Calculations on hcp Tm (space group P63/mmc) (+1.5% biaxial strain in the (0001) plane) with DFT (LDA) (remark: doubtful: the result may have an error that comes from the set-up or the analysis) yield a density of states within about 0.2 eV of the Fermi energy of 10.59 states/eV per atom, a mean Fermi speed of 0.346 10⁵ m/s and a spin polarization P close to the Fermi level of -91.10 %. With MACE-MPA-0 (machine-learned potential), we obtain for BaPbHfZrO6 (space group Pmmm) an average volume per atom of 15 Å³ per atom.